We ran r2SCAN+SOC on monoclinic ordered In0.25Ga0.75Sb0.25As0.75 (Pm) (remark: doubtful: it includes the strain energy of another functional's geometry) and found that its mixing enthalpy with respect to Pmm2 InGa3As4 and Pmm2 InGa3Sb4 is 21.82 meV per atom.